Computed values

1. chalcopyrite silver gallium telluride: r²SCANh theoretical smallest direct gap 1.29 eV, theoretical fundamental gap including spin–orbit effects 1.09 eV, density 5.88 g/cc, energy relative to competing phases -48 meV per atom; vs expt.: band gap = 1.31 eV (chalcopyrite, 300 K, direct), band gap = 1.32 eV (chalcopyrite, 298 K, direct), density = 6.08 g/cm³ (chalcopyrite, 298 K)
2. barium yttrium gallium oxide Ba6Y2Ga4O15 (space group P2/c): hybrid DFT (HSE06) theoretical smallest direct gap 5.38 eV, theoretical fundamental gap including spin–orbit effects 5.36 eV, density 5.76 g/cc, energy relative to competing phases -8 meV per atom